r2SCAN+rVV10 and r2SCAN run on lizardite (Mg3Si2O9H4) (P31m, #157) finished: C11 = 240 GPa, C12 = 86.8 GPa, C13 = 17.8 GPa, C33 = 91.6 GPa, C44 = 10.5 GPa, C15 = -2.0 GPa